DFT results

According to DFT-r2SCAN, WPd2Au [P4/mmm] has a 11 component of the elastic stiffness tensor in Voigt notation of 364 GPa, a 12 component of the elastic stiffness tensor in Voigt notation of 103 GPa, a 13 component of the elastic stiffness tensor in Voigt notation of 160 GPa, a 33 component of the elastic stiffness tensor in Voigt notation of 259 GPa, a 44 component of the elastic stiffness tensor in Voigt notation of 74.5 GPa and a 66 component of the elastic stiffness tensor in Voigt notation of 41.2 GPa.
According to DFT-r2SCAN, Ca5YGa6 [Immm] has a 44 component of the elastic stiffness tensor in Voigt notation of 46.1 GPa, a 55 component of the elastic stiffness tensor in Voigt notation of 13.5 GPa and a 66 component of the elastic stiffness tensor in Voigt notation of 42.2 GPa.